First-principles data

At the r2SCAN level, diffusion of the pair of substitutional P and a vacancy on Ni sites along the Σ7 (321)[-111] symmetric tilt grain boundary in CsCl-type NiAl (remark: not checked against measurements) shows a ΔE_seg (reference: same defect in bulk NiAl, negative = segregation favored) of -1.64 eV.